Computed values

We ran ωB97X-D3(BJ) on the transition state of the gas-phase oxygen transfer MoCl4 + N2O → MoOCl4 + N2 (on the S = 1 surface) and found that its distance between the N and O atoms of the bond being broken is 1.43 Å, its MBO(N–O) for the breaking bond is 0.80, its r_Mo–O (forming bond) is 1.96 Å and its Mayer's bond order for the nascent molybdenum-oxygen bond is 0.85. We ran rev-vdW-DF2//r²SCAN+rVV10 on the reaction Sb(CH3)3(g) → Sb(CH3)2* + CH3* (dissociative adsorption) at two bonded surface atoms (bare Ge and bare Ge) on otherwise hydrogen-terminated Ge(110) surface (periodic surface cell, 1.36 nm²) (remark: r2SCAN+rVV10 missed its lab check on barriers; a higher saddle may lie on the way) and found that its transition-state energy relative to the adsorbed state is 1.45 eV, its ETS relative to separated reactants is 0.49 eV and its Ea,rev is 2.26 eV. We ran harmonic transition-state theory on RPBE//rev-vdW-DF2 on the reaction AlCpI2* → AlCpI* + I* on Al-terminated γ-TiAl(110) (remark: the barrier may be too low, as DFT didn't follow the whole path) and found that its log10 of the forward rate constant in s⁻¹ at 200 °C is 8.5, its log10 of the forward rate constant in s⁻¹ at 300 °C is 9.3, its log10 of the forward rate constant in s⁻¹ at 400 °C is 9.8, its log10 of the reverse rate constant in s⁻¹ at 300 °C, per site at unit coverages is 5.5 and its log10 of the reactive sticking probability at 300 °C is -3.6. When the band of the twist of CH2 bonded to C and N (mixed with the wag of CH2 bonded to C and N; the higher in wavenumber of 2 such; 3 modes per cell) at the reacting site after the step Hf(NEtMe)4 → Hf(NEtMe)3* + NEtMe* on clean β-Si3N4(0001) surface (supercell cross-section 1.5 nm²) is calculated with r²SCAN+rVV10 (remark: such values missed their lab check in r2SCAN+rVV10; the product may have lower forms), the ν̃_harm of the band's lowest-wavenumber component is 1325 cm-1 and the ν̃_harm of the band's highest-wavenumber component is 1340 cm-1. When one impact of a neutral 6.8 eV Xe atom on bare (111) face of Pt (projectile launched 30° from the normal, aimed to miss one top-layer platinum atom by 0.97 Å and another by 1.60 Å, 0 K substrate, taken when the projectile feels the strongest force) is calculated with RPBE on r²SCAN geometries (remark: not checked against measurements; one trajectory, not a mean), the potential energy V (zero for the slab at rest with the projectile far away) is 4.50 eV. When interstitial O in TiSi2 (Fddd) (most stable site, O next to 2 Si and 1 Ti) is calculated with r2SCAN meta-GGA, the d_min(O-Si) is 1.75 Å, the d_min(O-Ti) is 1.94 Å and the O offset from the nearest ideal Si position is 1.44 Å. When a single Mo_Al defect 2.3 Å beneath the Al-terminated (001) surface of θ-CuAl2 is calculated with BEEF-vdW on rescaled rev-vdW-DF2 geometries (remark: the same calculation in rev-vdW-DF2 missed its lab check on pure metals), the Mo_Al defect formation energy with chemical potentials from solid Mo and solid Al is 0.87 eV and the segregation energy E_seg with respect to the same type of site at a depth of 4.7 Å (negative if this site is favoured) is 0.25 eV. We ran r²SCAN+rVV10 on a single Zn adatom on free-standing monolayer h-BN with a six-atom ring vacancy (remark: not checked against measurements; the atom falls into the opening, which then holds it; leaving the opening costs more) and found that its penetration barrier through the sheet from the landing site is 0.00 eV. We ran DD-PBE0 on HSE06 geometries on a substitutional Sb dopant adjacent to a substitutional Zn dopant (SbSi–ZnSi) in c-Si (charge 0, spin 1/2, about Cs symmetry, nucleus: Si with 4 Si at 2.35 to 2.36 Å, 3.79 Å from the atom with the most spin, mean of 2 alike, the higher in isotropic coupling's size of 2 such) (remark: probably depends on the cell's size) and found that its integrated spin magnetization in the atom's Voronoi volume is 0.017 electrons. We ran PW6B95-D3(BJ)//ωB97X-D3(BJ) on the gas-phase ligand exchange MoF6 + SiCl4 → MoClF5 + SiCl3F (remark: not checked against measurements) and found that its ΔH‡(298 K) relative to separated reactants on the singlet surface is 108.2 kJ mol⁻¹. We ran PBEsol (partly with r²SCAN force constants) + T-matrix on a C substitutional on Ga (CGa) in zinc-blende GaSb (F-43m, #216) (q = +1) (remark: not checked against measurements; the defect's scattering is probably a little low; a weak resonance can come from the cell's size; the host's gap nearly or wholly closes in this functional; sensitive to a small gap between the defect's levels) and found that its phonon frequency at the scattering resonance is 2.5 THz. We ran HSE06 on r²SCAN geometries on InGaZnO4 in the R3m structure with 25% La occupancy of the In positions (dopant density 3.1×10²¹ cm⁻³) (Ga and Zn on separate crystal planes, periodically arranged neutral dopants, cell fixed to the undoped r2SCAN one, spin-orbit interaction omitted) (remark: not checked against measurements) and found that its CB group velocity divided by that of the pristine host, corrected for supercell folding and taken at the level one electron per impurity atom would reach is 1.03, its fraction of spectral weight remaining in the unfolded conduction band at the one-electron-per-dopant filling level is 89 %, its proportion of conduction-band wavefunction weight on La sites at EF assuming one electron per dopant is 0.8 % and its fraction of the conduction band on the replaced host atom prior to doping, at the filling level for one electron per dopant is 5.7 %. When Pca2_1 HfO2:(La,Sc) with 6.25% La and 6.25% Sc on the cation sublattice and 3.12% charge-compensating V_O on the O sublattice (no applied stress, random alloy modelled by one Hf28La2Sc2O62 SQS, single-domain, axis convention: 1 the longest axis, 3 parallel to P on the fluorite-referenced branch) is calculated with DFT-LDA (remark: not checked against measurements), the piezoelectric stress constant e33 is -1.55 C/m2, the piezoelectric stress constant e31 is -0.93 C/m2, the piezoelectric stress constant e32 is -1.54 C/m2, the piezoelectric stress constant e15 is -0.09 C/m2 and the piezoelectric stress constant e24 is 0.58 C/m2. We ran transition-state theory on rev-vdW-DF2//r²SCAN+rVV10 on the reaction OH* + BuSH → SBu* + H2O (BuSH = butanethiol) on GaN(0001) slab in which three of every four top gallium atoms carry OH and the fourth carries H2O (surface cell area 1.05 nm², p = 10 Pa) (remark: not checked against measurements; other bonds change too; the polar slab has an unscreened field; the slab has a lower form) and found that its −kB d ln k_des/d(1/T) of the gaseous product at 250 °C is 0.43 eV and its log10 of the rate coefficient for desorption of the gaseous product in s⁻¹ at 250 °C is 12.5. We ran r²SCAN+rVV10 on SiF4 adsorbed on bare α-Al2O3(0001) (coverage 0.73 per nm², intact) (remark: not checked against measurements; partly dissociated, with a bond stretched by over 18%; a bond of the surface opens) and found that its adsorption energy E_ads (negative = exothermic) is -2.30 eV. We ran DFT (PBEsol) on anatase-phase TiO2 with 2 Ti replaced by In and 2 O replaced by F in a cell of 8 formula units (most stable of the configurations tested, unstressed P-421m structure, axes as in ideal anatase with a ≤ b, single-domain constant-strain values at 0 K) (remark: the same calculation in r2SCAN+rVV10 missed its lab check) and found that its isotropic average of the static dielectric tensor is 42.4, its zero-frequency relative permittivity along a is 51.6, its static permittivity in the b direction is 51.6 and its static permittivity εc is 24.1.